DFT results

compound & system & functional & remark & height of the -1/-2 charge-state transition level above the valence band maximum of monoclinic HfO$_{2}$ [eV] \\
\hline
interstitial O near the interface of monoclinic HfO2(001) on amorphous SiO2 & 0.1 Å into the amorphous SiO2 from interface 2, bonded to 2 Si at charge 0, bonded to 2 Si at charge -2 & TASK & one site in one model; one charge is only metastable; includes a wider rearrangement of the stack; the defect moves or rebonds away from this site; its depth differs with its charge; the same calculation in HSE06 missed its lab check & -0.41 \\